Calculated properties

When phosphorus on the oxygen site (PO) in IGZO [P2/m, monoclinic] (ordered cation arrangement, at the O site with 2 Ga and 2 Zn nearest neighbours, mean distance 2.03 Å, net magnetization 0 μB in charge state +1 and 1 μB in charge state 0, metastable structure in charge state +1) is calculated with HISS (remark: one charge is never the lowest (negative U); this method missed its lab check), the (1+/0) charge transition level above the VBM is 2.73 eV and the (1+/0) charge transition level below the CBM is 1.32 eV.